We ran transition-state theory on RPBE//r2SCAN+rVV10 on the reaction O-Co(EtCp)* + H2O → O-Co(OH)* + EtCpH (co-reactant's ligand exchange; following O-H* + Co(EtCp)2 → O-Co(EtCp)* + EtCpH; the grafted Co is bonded to one O and one OH of the surface) on α-cristobalite SiO2(101) surface with a single-silanol density of 4.9 nm⁻² (1.63 nm² cell) (remark: r2SCAN+rVV10 missed its lab check on barriers; a spin crossing wasn't calculated) and found that its log10 of the rate of crossing the barrier in s⁻¹ (from the gas at 1 Torr, per free site, 100 °C) is -4.3, its log10 of the rate of crossing the barrier in s⁻¹ (from the gas at 1 Torr, per free site, 200 °C) is -3.0, its log10 of the rate of crossing the barrier in s⁻¹ (from the gas at 1 Torr, per free site, 300 °C) is -2.1 and its log10 of the rate of crossing the barrier in s⁻¹ (from the gas at 1 Torr, per free site, 400 °C) is -1.5.